Computed values

Crystal & Symmetry & Theory & Magnetic moment [μB/atom] \\
\hline
Co$_7$Ge$_2$ & Cmcm, orthorhombic & r²SCAN & 1.18 \\